First-principles data

HfTiNS [No. 164] / DFT-r2SCAN / resistivity from phonons at 300 K (in the basal plane): 23.77 μΩ cm / resistivity from phonons at 300 K (along c): 63.24 μΩ cm / electron-phonon coupling constant λ: 0.563 / electrons' mean free path at 300 K: 4.451 nm
CrCdAlF6 [No. 149], on the lattice of CrCdInF6 / SevenNet-l3i5 (machine-learned potential) / lowest optical phonon at the zone centre (negative if imaginary): -41.07 cm⁻¹
HfZr2S6 [C2/m] / SCAN+rVV10 / volume: 22.3 Å³ per atom
Ce3FeN [Pm-3m] / PBEsol+SOC (remark: not the ground state) / magnetic moment: 0.31 μB per atom